## Ti₃AsO₂ (No. 164), on the lattice of Ti3PO2
r²SCAN results
mean distance to the nearest neighbour: 2.195 Å
mean distance from the As site to its 6 nearest neighbours: 2.556 Å

## Sr₂GeO₂Te₂ (No. 12), at 6 GPa
HSE06 results
longest distance from Sr to its first shell of neighbours: 2.515 Å
change in volume: -9.541 %

## PtZn₇ (No. 225), +1% biaxial strain in the (110) plane
r²SCAN results
remark: doubtful: the k-mesh, or the interpolation on it, may be too coarse
volume: 14.2 Å³ per atom

## CuGe₄ (No. 152)
r²SCAN results
formation energy: 0.32 eV per atom

## MnFePd₂Ni₄ (No. 123)
LDA results
remark: doubtful: it includes the strain energy of another functional's geometry
formation energy: -0.01 eV per atom

## Ti₄FeCu₃ (No. 123)
SevenNet-0 (machine-learned potential) results
remark: doubtful: it relaxed to a cell whose proportions differ from the given one's by over 8%
bulk modulus: 113 GPa

## C₁₈H₁₀Cl₂ (No. 2)
rVV10 results
remark: doubtful: the cell isn't fully relaxed
hole mass (harmonic mean over directions): 3.393 m_e

## Ru₂IrO₆ (No. 164), +1.6% biaxial strain in the (0001) plane
HSEsol+SOC results
density of states within about 0.2 eV of the Fermi level: 0.233 states/eV per atom

## CdCoAl₄O₈ (No. 216)
revTPSS results
remark: doubtful: it includes the strain energy of another functional's geometry
formation energy: -2.44 eV per atom

## ReSTe (No. 216)
HSE06 results
bulk modulus: 83 GPa

## ScPt₅As (No. 123)
LDA results
volume: 15.7 Å³ per atom

## Li₂Y₂SiS₆ (No. 9)
HSE06 results
density: 2.814 g/cm³
mean distance to the nearest neighbour: 2.315 Å
lattice constant a: 13.12 Å
lattice constant b: 6.760 Å
lattice constant c: 12.14 Å
β of the conventional cell: 115.4 °

## Pd₇Cu (No. 225)
PBEsol results
density of states within about 0.2 eV of the Fermi level: 1.641 states/eV per atom
shear modulus (Hill average): 57.96 GPa
Young's modulus (Hill average): 158.5 GPa
elastic constant C11: 243.7 GPa
elastic constant C12: 176.3 GPa
elastic constant C44: 83.29 GPa

## C14H18Ag2Cl4P2 (C2/m)
HSE06+D3(BJ) results
remark: doubtful: it includes the strain energy of another functional's geometry
formation energy: -0.10 eV per atom

## Ti5TaSb2 (P-4m2), +2% uniaxial strain along [001]
v2-sregTM results
remark: doubtful: the average over energy may be far from the value at the Fermi level itself, and can even change the other way
density of states within about 0.2 eV of the Fermi level: 1.549 states/eV per atom

## Cs₃ScF₆ (No. 225)
r²SCAN results
formation energy: -3.55 eV per atom